DFT results

At the r2SCAN level, Ba5SSe4 (Immm) shows an energy of formation of -2.4 eV per atom.
At the GW (G0W0 from HSE06) level, AlB2N3 (I-4m2) (at 6 GPa) shows a theoretical band gap of 5.1 eV.